{"formula": "Cs2O", "sg": "R-3m, rhombohedral", "case": "on the lattice of Rb2O", "xc": "PBEsol", "polycrystalline shear modulus in the Voigt-Reuss-Hill approximation [GPa]": 5.08, "VRH-averaged elastic modulus E [GPa]": 13.64, "C11 [GPa]": 24.66, "C12 [GPa]": 11.11, "C13 [GPa]": 10.66}
{"formula": "CdTe", "sg": "R3m, rhombohedral", "xc": "PET-OMat-S (machine-learned potential)", "polycrystalline shear modulus in the Voigt-Reuss-Hill approximation [GPa]": 13.02, "VRH-averaged elastic modulus E [GPa]": 34.54, "C11 [GPa]": 51.88, "C12 [GPa]": 26.54, "C13 [GPa]": 20.47, "C33 [GPa]": 59.05, "measured": "CdTe (F-43m): shear modulus 14.2 GPa; CdTe (zincblende, F-43m): Young's modulus 37 GPa"}
{"formula": "Rb2GeClBr3", "sg": "Immm, orthorhombic", "xc": "PET-OMAD-S (machine-learned potential)", "polycrystalline shear modulus in the Voigt-Reuss-Hill approximation [GPa]": 8.42, "VRH-averaged elastic modulus E [GPa]": 21.99, "Poisson's ratio (Voigt–Reuss–Hill average)": 0.306, "longitudinal sound speed in the polycrystalline material [km/s]": 2.888, "polycrystalline transverse sound velocity [km/s]": 1.528, "θ_D from the mean sound velocity [K]": 156.8}
{"formula": "InAlTe2", "sg": "R-3m, rhombohedral", "xc": "PET-OMAD-S (machine-learned potential)", "polycrystalline shear modulus in the Voigt-Reuss-Hill approximation [GPa]": 21.82, "VRH-averaged elastic modulus E [GPa]": 55.96, "energy difference ΔE with respect to the I4/mcm phase [meV/atom]": 39.65, "Poisson's ratio (Voigt–Reuss–Hill average)": 0.282, "longitudinal sound speed in the polycrystalline material [km/s]": 3.424, "polycrystalline transverse sound velocity [km/s]": 1.886}
{"formula": "BaSrScFeO6", "sg": "F-43m, cubic", "xc": "r2SCAN", "remark": "not the ground state", "polycrystalline shear modulus in the Voigt-Reuss-Hill approximation [GPa]": 99.51, "VRH-averaged elastic modulus E [GPa]": 248.1, "C11 [GPa]": 293.4, "C12 [GPa]": 97.79, "C44 [GPa]": 100.7, "largest single-site spin moment (m_max) [μB]": 2.433}
{"formula": "Al4As3Sb", "sg": "P-4m2, tetragonal", "xc": "PET-OMAD-S (machine-learned potential)", "polycrystalline shear modulus in the Voigt-Reuss-Hill approximation [GPa]": 33.27, "VRH-averaged elastic modulus E [GPa]": 84.52, "C11 [GPa]": 110.4, "C12 [GPa]": 26.66, "C13 [GPa]": 46.68, "C33 [GPa]": 91.28}
{"formula": "Ge5SnS5Te", "sg": "P3m1, trigonal", "xc": "SevenNet-l3i5 (machine-learned potential)", "polycrystalline shear modulus in the Voigt-Reuss-Hill approximation [GPa]": 4.27, "VRH-averaged elastic modulus E [GPa]": 11.54, "C11 [GPa]": 34.71, "C12 [GPa]": 20.17, "C13 [GPa]": 12.96, "C33 [GPa]": 8.75}
{"formula": "Ga2SbP", "sg": "Pmc21", "case": "on the lattice of Ga2AsP", "xc": "r2SCAN", "polycrystalline shear modulus in the Voigt-Reuss-Hill approximation [GPa]": 45.53, "VRH-averaged elastic modulus E [GPa]": 120.3, "Poisson's ratio (Voigt–Reuss–Hill average)": 0.322, "longitudinal sound speed in the polycrystalline material [km/s]": 5.533, "polycrystalline transverse sound velocity [km/s]": 2.838}